the first transition state in the aqueous cleavage of the Al-P bond of Al(OH)2(H2O)-PH2 (a cluster model of AlP) by HF, 3 further explicit waters, etchant at 1 mol/L, a path on which the metal first binds the new group; at this point: Al-F forms and 3 H transfers by ωB97M-V/SMD//B3LYP-D4 -> Wiberg bond order between the central Al and the leaving P 0.82, charge of the central Al in Knizia's intrinsic atomic orbital scheme 1.32 e, net atomic charge of the leaving P from IAO population analysis -0.37 e, Al-F WBO (bond being formed) 0.11